DFT results

According to r2SCAN meta-GGA, Ga₂Sr (Imma) has an absorption cross section per unit volume of a small sphere in water from 400 to 700 nm of 9.7 μm²/μm³ and an absorption cross section per unit volume of a small sphere in water from 700 to 1350 nm of 3.4 μm²/μm³.
At the r2SCAN meta-GGA level, HfPd₆Zn (P4/mmm) shows an absolute value of the nuclear quadrupole coupling constant of zinc of 2.37 MHz and a Zn NQR frequency ν_NQR (highest line) of 0.711 MHz.